Simulation summary

Within r2SCANh, CuIn15Si7O36(SO4) in Pm, no. 6 (remark: the magnetic order is undecided) is found to have a magnetization M of 0.0 μ_B/atom.